Calculated properties

La2Os2Ge2C (C2/m) / r²SCAN / mean interband ε2 from 800 to 2500 nm: 23
Cu6Pd12Zr (#148) / r²SCAN / nearest neighbours (Pd–Cu): 2.65 Å / nearest neighbours (Pd–Pd): 2.66 Å / nearest neighbours (Zr–Pd): 2.77 Å
Cu2RhMg8 (#12) / r²SCAN / states at the Fermi level: 0.34 per eV per atom
MoTl2I2Cl4 (#12) / HSE / sizes of the largest moments within atomic spheres (Mo): 1.37 μB
SnPuCsSe3 (#11) / r2SCAN+rVV10 / field gradient Vzz (Cs): -7.23 ×10²¹ V/m² / field gradient's asymmetry (Cs): 0.30 / quadrupole coupling size (Cs): 0.600 MHz / highest NQR line (Cs): 0.127 MHz / field gradient Vzz (Sn): -11.8 ×10²¹ V/m² / field gradient's asymmetry (Sn): 0.16
Zr3CaK2O8 (#160) / r²SCAN / quadrupole coupling size (Zr): 56.7 MHz / highest NQR line (Zr): 16.9 MHz
Ga3ZrSc (#63) / r²SCAN / interband ε2 (3 eV): 16 / interband ε2 (5 eV): 13
Sr6Te5 (C2/m) / r2SCAN+rVV10 / energy of formation: -1.8 eV/atom
Fe3YBa4O12 (#2) / r2SCAN+U / elastic constant (C24): 5.7 GPa / elastic constant (C25): 2.6 GPa / elastic constant (C26): 0.9 GPa / elastic constant (C34): -6.0 GPa / elastic constant (C35): -1.5 GPa / elastic constant (C36): 0.2 GPa
NbVNi14 (P4/mmm) / r²SCAN / site moments (Nb): -0.08 μB / site moments (V): -0.46 μB
RhCs2Br2F4 (#139) / r2SCAN+rVV10 / nearest neighbours (Rh–F): 1.92 Å / nearest neighbours (Rh–Br): 2.48 Å / nearest neighbours (Cs–F): 3.31 Å
Nb2MnSi2 (C2/m) / r²SCAN / states at the Fermi level: 0.35 per eV per atom
InSr2LiGe2 (#62) / r²SCAN / bulk over shear modulus: 1.24 / longitudinal sound speed: 4.26 km/s / transverse sound speed: 2.66 km/s / mean sound speed: 2.93 km/s / Debye temperature: 297 K / minimum lattice thermal conductivity: 0.62 W/(m K)
Y2BiH3 (C2/m) / r²SCAN / r2SCAN gap without the coupling: 0.17 eV
Sr3Pb(CO3)4 (R32) / r2SCAN shifted to the HSE06 gap / onset of direct absorption at 1 per μm: 5.77 eV / computed onset above band gap: 0.12 eV / onset of direct absorption at 10 per μm: 5.77 eV / direct absorption at 589 nm: 0.00 per μm / efficiency of an ideal solar cell 0.5 μm thick by direct absorption: 0.0 %
Co2Y2La3 (#12) / r²SCAN / log moment slope with log volume: 1.68 / hydrostatic bulk modulus: 36.2 GPa
LiPaTiS4 (Imma) / r²SCAN / energy of formation: -1.7 eV/atom
NiMgSc3 (#11) / r²SCAN / plasma frequency: 1.79 eV / rms Fermi velocity: 2.00 ×10⁵ m/s / resistivity times mean free path: 35.0 ×10⁻¹⁶ Ω m² / lowest plasma frequency: 1.34 eV / highest plasma frequency: 1.98 eV / resistivity times mean free path along best axis: 29.6 ×10⁻¹⁶ Ω m²
MnFe5Al4 (Pmm2) / r²SCAN / field gradient Vzz (Mn): -2.30 ×10²¹ V/m² / field gradient's asymmetry (Mn): 0.46 / quadrupole coupling size (Mn): 18.3 MHz / highest NQR line (Mn): 5.29 MHz
LaNiCu4 (P-6m2) / r²SCAN / computed band gap: 0.0 eV
SnMg2La (#123) / r²SCAN / colour CIELAB (L*): 83 / colour CIELAB (a*): -3 / colour CIELAB (b*): 6 / colour CIELAB (C*): 7
Nb3WMo8 (Immm) / r²SCAN / electrons per atom (filled shells, Nb 4d): 4.1 / band centre from the Fermi level (filled shells, Nb 4d): -2.49 eV / electrons per atom (filled shells, W 5d): 4.8 / band centre from the Fermi level (filled shells, W 5d): -2.78 eV / electrons per atom (filled shells, Mo 4d): 5.2 / band centre from the Fermi level (filled shells, Mo 4d): -2.60 eV
SnLa4CSb (#63) / r²SCAN / net spin moment (with spin-orbit coupling): 0.37 μB per formula unit
Ni2Ge (Pnma) / r²SCAN / computed band gap: 0.0 eV